| Crystal | Space group | Case | Method | Remark | Result |
|---|---|---|---|---|---|
| wurtzite AlN with 8.33% Mg and 8.33% Hf on the cation sublattice | - | (0001) film, equibiaxial strain +3%, one SQS realization, cell contents Al40Mg4Hf4N48 | r2SCAN+rVV10 | - | effective coordination number around Al 3.9; mean Al bond length 1.921 angstrom; effective coordination number around Mg 4.0; mean Mg bond length 2.089 angstrom; effective coordination number around Hf 4.1; mean Hf bond length 2.066 angstrom |
| reaction of adsorbed SiCH3 with adsorbed H to form adsorbed CH4 and adsorbed Si on nickel (111) | - | - | rev-vdW-DF2 | this method missed its lab check | activation energy E_a (reference: reactants adsorbed separately) 2.21 eV |
| the transition state for diffusion of C into the W(110) surface | - | 1.8 C atoms/nm², between its most stable site up to 2.15 Å deep and that 2.15 to 4.3 Å deep | rev-vdW-DF2 | - | height of C relative to the top atomic plane of the clean surface -2.68 angstrom; minimum C–W interatomic distance 1.99 angstrom; C Bader charge -1.36 e |
| C_i near the SiO2/4H-SiC(11-20) interface | - | 6.4 Å into the 4H-SiC from interface 1, bonded to 1 C + 2 Si at charge +2, bonded to 1 C + 3 Si at charge -2 | TASK | one site in one model; shallow levels aren't counted | thermodynamically stable charge state with E_F at the 4H-SiC valence band maximum 2 e; thermodynamically stable charge state with the Fermi level at the 4H-SiC CBM -2 e |
| an isolated pair of neutral Hf and Ta atoms | - | lowest electronic state found, classical scattering by the repulsive part of the potential, by centre-of-mass energy | scalar-relativistic LDA | not checked against measurements | transport cross section at 100 eV 4.93 Å²; transport cross section at 300 eV 3.37 Å²; transport cross section at 1000 eV 2.07 Å²; transport cross section at 3000 eV 1.24 Å² |
| SiH2(a) → SiH(a) + H(a) on the Ru(10-15) facet | - | - | harmonic transition-state theory on RPBE//rev-vdW-DF2 | - | decadic logarithm of the forward rate coefficient in s⁻¹ at 200 °C 13.0; decadic logarithm of the forward rate coefficient in s⁻¹ at 300 °C 13.1; decadic logarithm of the forward rate coefficient in s⁻¹ at 400 °C 13.1; log10(k_rev/s⁻¹) at 300 °C, per site at unit coverages 4.6 |
| centrosymmetric orthorhombic (Pbcn) Hf0.5Zr0.5O2 with Sc dopants on 6.25% of the metal sites and dopant-compensating vacancies on 1.56% of the O sites | - | film constrained in plane to the (001) net of the polar phase, biaxially strained by -3%, own lowest-energy orientation, alloy modeled by one Hf15Zr15Sc2O63 SQS | r2SCAN+rVV10 | - | cell volume normalised by the number of cation sites 35.83 Å^3; average biaxial film stress σ_f (compressive negative) -7.0 GPa |
| gas-phase F-loss channel [CF3CHF]⁺ → [C2HF3]⁺ + F | - | parent molecule: 1,2,2,2-tetrafluoroethyl radical | ωB97M-V//ωB97X-D3(BJ) | not checked against measurements | energy change on dissociation at 0 K 3.17 eV |
| α-cristobalite SiO2(101) surface with 4.9 single silanol groups per nm² | - | band of the bend of OH bonded to Si (the 3rd highest in wavenumber of 3 such; 3 modes per cell) at the reacting site before the step Hf-O-H* + HfCl4 → Hf-O-HfCl3* + HCl (earlier: HfCl4 binds at O-H and loses Cl as HCl, then H2O replaces the grafted group's Cl with OH, releasing HCl (three times)), A_cell = 1.6 nm² | rev-vdW-DF2 | not checked against measurements; less sure, as it couples to atoms that were held | infrared band strength per cell for out-of-plane polarisation 77 km/mol |
| normally coordinated O atom near the a-Al2O3/bixbyite In2O3(001) interface | - | 3.1 Å into the amorphous Al2O3 from interface 2, total charge +1, reaction: O-H → H on another O, sought towards the channel's middle | DFT-r2SCAN | one path at one site in one model; may include a change elsewhere in the stack; an end point may not be fully relaxed; not checked against measurements | forward activation energy 0.51 eV |
| alpha-alumina | R-3c | vacancy-Cl pair (Va_Al–Cl_O), charge -2, atom: Al with 5 O at 1.77 to 2.08 Å and 1 Cl at 2.25 Å, 2.2 Å from the defect | DFT-r2SCAN | - | ground-state partial charge on aluminum from Bader analysis 2.50 e; change in Al Bader charge relative to the perfect crystal -0.01 e |
| isolated neutral S–Ta diatomic system | - | energetically lowest electronic state obtained | scalar-relativistic r2SCAN | - | energy gap between the two lowest electronic configurations found at 1.5 Å 0.10 eV; energy gap between the two lowest electronic configurations found at 1.6 Å 0.10 eV; energy gap between the two lowest electronic configurations found at 1.8 Å 0.13 eV; energy gap between the two lowest electronic configurations found at 2 Å 0.11 eV |
| amorphous oxide with a metal composition of In:Ga:Zn = 3:1:2 | - | O atom (neighbours Ga at 1.85 Å (which has 4 O), In at 2.11 Å (5 O), In at 2.13 Å (6 O)), no defects, quench #4 | LAK ΔSCF on r2SCAN geometries | not checked against measurements; a learned potential made the glass | O 1s core-level shift (CLS) from the mean O binding energy in the pristine film -0.17 eV |
| gaseous InFI⁺ | - | cation of: fluoroiodoindium | ωB97M-V//ωB97X-D3(BJ) | - | multiplicity of the electronic ground state 1 |
| amorphous oxide with a metal composition of In:Ga:Zn = 3:1:1 | - | In atom (bonded to 5 O; to 6 O without the defect; 2.47 Å from the defect) at an O vacancy (charge +2; the missing O was bonded to 3 In and 1 Ga; nearest metals Ga at 2.1 Å, In at 2.5 Å, In at 2.5 Å, In at 2.7 Å and In at 3.3 Å) | DFT-r2SCAN | not checked against measurements; a learned potential made the glass; without the cell's charged background, about 0.2 eV higher per unit of positive charge; with the core hole its sign may differ | initial-state contribution to the In 1s binding energy shift from the average over In atoms in the defect-free film 0.02 eV; In 1s binding energy shift in the initial-state approximation, relative to the same atom without the defect 0.29 eV |
| GaCl3 on Si0.5Ge0.5(100)-(2×1):H, one H on every dimer atom | - | coverage 0.82 per nm², reacted: its Ga on 1 Ge, 1 of its Cl on 1 Si, inserted into a surface bond, and in the surface 1 Ge-Si bond opened | HSE06-D3//r2SCAN+rVV10 | not checked against measurements; one random arrangement of the alloy; counts from the monomer, though the vapour can be largely dimers; other products may be lower | reaction energy for chemisorption from the gas, with reaction at the surface (negative = exothermic) -1.07 eV |